Computed values

Task: estimate the r²SCAN result for CaZn5 (space group P6/mmm).
Answer: formation energy -0.27 eV/atom
Experimentally, it has a formation enthalpy of -138.1 kJ/mol (ξ).